DFT results

pyrite-type RuSe2, (001) surface, 5.9 Å slab | PBEsol | mean NN distance 2.387 Å | slab thickness between the outermost nuclei 4.335 Å | shortest nearest-neighbor distance 2.376 Å
rhombohedral In5P3As2 in R3m, (11-20) surface, 4.2 Å slab | PBEsol | mean NN distance 2.518 Å | slab thickness between the outermost nuclei 2.838 Å | shortest nearest-neighbor distance 2.481 Å
TaFeP in Pnma, (001) surface, 3.4 Å film | PBEsol (remark: doubtful) | mean NN distance 2.293 Å | slab thickness between the outermost nuclei 2.040 Å | shortest nearest-neighbor distance 2.163 Å
LaSe, (001)-cut slab, ≈9 Å thick, La → Lu substitution at the outermost La sites | PBE | mean NN distance 2.869 Å | height difference Δz between the highest and lowest atoms 6.272 Å | distance from a substituent to the closest unsubstituted atom of the slab 2.662 Å
LiTaO3 in Cmcm, (010) surface, 15.1 Å film | PBEsol | mean NN distance 1.881 Å | slab thickness between the outermost nuclei 13.56 Å | shortest nearest-neighbor distance 1.784 Å
InP, (110)-cut slab, ≈8 Å thick, In → Al substitution at the outermost In sites | PBEsol | mean NN distance 2.477 Å | height difference Δz between the highest and lowest atoms 5.869 Å | distance from a substituent to the closest unsubstituted atom of the slab 2.391 Å
rhombohedral InAlPAs in R3m, (11-20) surface, 4.0 Å slab | LDA | mean NN distance 2.371 Å | slab thickness between the outermost nuclei 2.825 Å | shortest nearest-neighbor distance 2.283 Å
orthorhombic ZnGeN2 in Pna2_1, (100) surface, 5.4 Å slab | LDA | mean NN distance 1.795 Å | slab thickness between the outermost nuclei 3.800 Å | shortest nearest-neighbor distance 1.764 Å
trigonal SnPb2SeTe2 in P-3m1, (10-10) surface, 11.5 Å slab | PBEsol | mean NN distance 2.976 Å | slab thickness between the outermost nuclei 10.37 Å | shortest nearest-neighbor distance 2.860 Å
trigonal In2AsSb in P3m1, (11-20) surface, 4.4 Å slab | PBEsol | mean NN distance 2.633 Å | slab thickness between the outermost nuclei 3.083 Å | shortest nearest-neighbor distance 2.585 Å
monoclinic AgAlSSe in Cc, (010) surface, 4.1 Å slab | PBEsol | mean NN distance 2.341 Å | slab thickness between the outermost nuclei 3.307 Å | shortest nearest-neighbor distance 2.235 Å
WGeSi, (110)-cut slab, ≈14 Å thick, Ge → Sn substitution at the outermost Ge sites | PBE | mean NN distance 2.609 Å | height difference Δz between the highest and lowest atoms 13.56 Å | distance from a substituent to the closest unsubstituted atom of the slab 2.852 Å